DFT results

* SrSiVBiO₈ (P3, #143): r2SCAN (remark: doubtful: the cell is unstable against strain in DFT) shear modulus (VRH average) 26.35 GPa, modulus of elasticity (Hill average) 67.58 GPa, isotropic Poisson ratio (VRH) 0.282, longitudinal acoustic velocity (polycrystalline average) 4.075 km s⁻¹, transverse sound velocity vt of the polycrystalline aggregate 2.244 km s⁻¹, elastic Debye temperature θD 314.1 K